Compound, Case, Method, On-site force constant of B (softest direction) [eV/Å²], On-site force constant of B (intermediate direction) [eV/Å²], On-site force constant of B (stiffest direction) [eV/Å²]
4H-SiC, "boron substitutional on silicon (B_Si), 4H polytype, hexagonal (h) Si site, charge -1", r2SCAN, 15.1, 15.8, 15.8